First-principles data

At the r2SCAN level, Ga$_4$Pt$_3$Sr in P4/mmm, tetragonal (remark: metallic, and in good metals electrons carry most of the heat) shows a carrier thermal conductivity LσT at room temperature calculated with PBEsol of 38 W/(m K), a Pugh ratio (K/G) of 4.58, a compressional wave velocity of 3.70 km s⁻¹, a shear wave velocity of 1.52 km s⁻¹, a Debye sound velocity v$_D$ of 1.72 km s⁻¹, a Θ$_D$ of 192 K and an amorphous limit of the lattice thermal conductivity of 0.53 W/(m K). According to r2SCAN, CoGe$_2$Sr$_2$ in C2/m, monoclinic has a mean Sr Bader volume of 20.7 Å³, a mean Co Bader volume of 18.3 Å³ and a mean Ge Bader volume of 31.4 Å³. According to r2SCAN+rVV10, AlCuP$_2$Se$_6$ in R3, rhombohedral has an electron effective mass of 0.21 mₑ. At the r2SCAN level, CsH$_2$O$_8$P$_2$Sc in P2$_1$/c, monoclinic shows a formation energy relative to the convex hull of 0.0 meV atom⁻¹, an energy of cohesion of 5.27 eV atom⁻¹ and a ρ$_{calc}$ of 3.39 g cm⁻³.